[DFT (r2SCAN)] B2 RuAl (space group Pm-3m), -1.2% uniaxial strain along [001]: electronic density of states near the Fermi level (within about 0.2 eV) = 0.753 states/eV per atom, Fermi velocity averaged over the Fermi surface = 5.836 10⁵ m/s, free-carrier plasma energy averaged over all directions = 8.088 eV, in-plane Drude plasma frequency = 8.071 eV, c-axis Drude plasma frequency = 8.121 eV, mean ρ_0 × λ over crystal directions = 5.486 10⁻¹⁶ Ω m²
[AM05] Ca2Mg3Cu (space group R-3m): electronic density of states near the Fermi level (within about 0.2 eV) = 0.687 states/eV per atom
[DFT-PBEsol] Hf5Cr (space group Cmmm, No. 65), keeping the Ti5Cr lattice: electronic density of states near the Fermi level (within about 0.2 eV) = 1.080 states/eV per atom
[DFT (LDA)] TaPt5 (space group C2/m), +1.5% biaxial strain in the (001) plane: electronic density of states near the Fermi level (within about 0.2 eV) = 0.694 states/eV per atom
[DFT-PBEsol] NbMo2CrO6 (space group R3, No. 146), keeping the VMo2CrO6 lattice: electronic density of states near the Fermi level (within about 0.2 eV) = 0.377 states/eV per atom, spin polarisation of the electronic states near the Fermi level = -0.67 %
[WC] Cu2ZnAsS4 (space group I-42m, No. 121): electronic density of states near the Fermi level (within about 0.2 eV) = 0.386 states/eV per atom
[LAK] Ti2MoSi (space group P42/mmc, No. 131): electronic density of states near the Fermi level (within about 0.2 eV) = 1.194 states/eV per atom
[MGGAC] VAl (space group Cmcm, No. 63): electronic density of states near the Fermi level (within about 0.2 eV) = 0.534 states/eV per atom, Fermi velocity averaged over the Fermi surface = 3.240 10⁵ m/s
[HSE12s] NiCdGa (space group Amm2, No. 38) (remark: doubtful: the k-mesh, or the interpolation on it, may be too coarse): electronic density of states near the Fermi level (within about 0.2 eV) = 0.303 states/eV per atom
[WC] full-Heusler VRu2Si (remark: not the ground state): electronic density of states near the Fermi level (within about 0.2 eV) = 0.812 states/eV per atom, Fermi velocity averaged over the Fermi surface = 1.993 10⁵ m/s, spin polarisation of the electronic states near the Fermi level = 74.76 %, maximum local spin moment = 0.799 Bohr magnetons
[HSE06+D3(BJ)] In4Sb2S3 (space group P-3m1, No. 164): electronic density of states near the Fermi level (within about 0.2 eV) = 0.287 states/eV per atom
[MS2] CdGaBiSe (space group R3m, No. 160): electronic density of states near the Fermi level (within about 0.2 eV) = 0.030 states/eV per atom
[r2SCAN+rVV10] Zr2NiP (space group Amm2): electronic density of states near the Fermi level (within about 0.2 eV) = 0.719 states/eV per atom, Fermi velocity averaged over the Fermi surface = 2.927 10⁵ m/s, free-carrier plasma energy averaged over all directions = 3.239 eV, mean ρ_0 × λ over crystal directions = 15.08 10⁻¹⁶ Ω m²
[r2SCAN+rVV10] Mn3GaN (space group Pm-3m, No. 221): electronic density of states near the Fermi level (within about 0.2 eV) = 0.668 states/eV per atom, spin polarisation of the electronic states near the Fermi level = -26.90 %, maximum local spin moment = 3.122 Bohr magnetons; vs measured: ordered moment 2.34 μB (cubic, for Mn, 4.2 K)
[DFT (LDA)] Sc2CuIn (space group P4/mmm, No. 123): electronic density of states near the Fermi level (within about 0.2 eV) = 0.859 states/eV per atom, Fermi velocity averaged over the Fermi surface = 2.843 10⁵ m/s
[hybrid DFT (HSE06)] LaPdGeC (space group P4/nmm, No. 129): electronic density of states near the Fermi level (within about 0.2 eV) = 0.300 states/eV per atom
[SCAN] AlZn (space group I41/amd, No. 141): electronic density of states near the Fermi level (within about 0.2 eV) = 0.303 states/eV per atom, Fermi velocity averaged over the Fermi surface = 15.53 10⁵ m/s
[optB88-vdW] Zr2HfGa5 (space group I4mm, No. 107): electronic density of states near the Fermi level (within about 0.2 eV) = 0.440 states/eV per atom
[DFT (r2SCAN)] TiCu3 (space group I4/mmm, No. 139), keeping the TiAl3 lattice: electronic density of states near the Fermi level (within about 0.2 eV) = 0.741 states/eV per atom, Fermi velocity averaged over the Fermi surface = 2.867 10⁵ m/s, spin polarisation of the electronic states near the Fermi level = 38.72 %, maximum local spin moment = 0.717 Bohr magnetons
[MS0] Sc3Se2S (space group Immm, No. 71): electronic density of states near the Fermi level (within about 0.2 eV) = 0.502 states/eV per atom
[DFT (r2SCAN)] ZrTi3Cu4 (space group P4mm, No. 99): electronic density of states near the Fermi level (within about 0.2 eV) = 0.593 states/eV per atom
[r2SCAN+SOC] Cu2InN (space group R-3m, No. 166): electronic density of states near the Fermi level (within about 0.2 eV) = 0.497 states/eV per atom, Fermi velocity averaged over the Fermi surface = 5.740 10⁵ m/s
[DFT (r2SCAN)] Ir2CoNi (space group C2/m), +0.75% uniaxial strain along [100]: electronic density of states near the Fermi level (within about 0.2 eV) = 0.986 states/eV per atom, Fermi velocity averaged over the Fermi surface = 3.964 10⁵ m/s, spin polarisation of the electronic states near the Fermi level = -21.34 %, maximum local spin moment = 2.105 Bohr magnetons, energy relative to the unstrained structure = 0.871 meV/atom, longitudinal stress in uniaxial tension (+) or compression (−) = 3.012 GPa
[TPSS] ZrNbAlC (space group P63mc, No. 186): electronic density of states near the Fermi level (within about 0.2 eV) = 0.333 states/eV per atom
[PBEsol+SOC] BaNi2P2 (space group I4/mmm), +1.2% biaxial strain in the (001) plane: electronic density of states near the Fermi level (within about 0.2 eV) = 0.718 states/eV per atom
[SCAN] WPd3 (space group I4/mmm, No. 139), [110] axis strained by +2%, remaining dimensions unchanged: electronic density of states near the Fermi level (within about 0.2 eV) = 0.611 states/eV per atom, Fermi velocity averaged over the Fermi surface = 4.249 10⁵ m/s
[SG4] Ag5Cu (space group Pmmm, No. 47): electronic density of states near the Fermi level (within about 0.2 eV) = 0.268 states/eV per atom
[AM05] SnPb3CGe3 (space group P3m1, No. 156): electronic density of states near the Fermi level (within about 0.2 eV) = 0.253 states/eV per atom
[WC] Co2HfSi2 (space group I4/mmm, No. 139), at a pressure of 6 GPa: electronic density of states near the Fermi level (within about 0.2 eV) = 0.476 states/eV per atom
[r2SCAN+D3(BJ)] PdGeSe4 (space group P2/m, No. 10): electronic density of states near the Fermi level (within about 0.2 eV) = 0.122 states/eV per atom
[r2SCAN+SOC] IrRu3 (space group Cmmm): electronic density of states near the Fermi level (within about 0.2 eV) = 0.902 states/eV per atom, Fermi velocity averaged over the Fermi surface = 6.564 10⁵ m/s
[BEEF-vdW] HfCuAg (space group I4mm), on the lattice of HfAuAg: electronic density of states near the Fermi level (within about 0.2 eV) = 0.611 states/eV per atom, Fermi velocity averaged over the Fermi surface = 2.527 10⁵ m/s, free-carrier plasma energy averaged over all directions = 2.662 eV, in-plane Drude plasma frequency = 2.811 eV, c-axis Drude plasma frequency = 2.335 eV, mean ρ_0 × λ over crystal directions = 22.16 10⁻¹⁶ Ω m²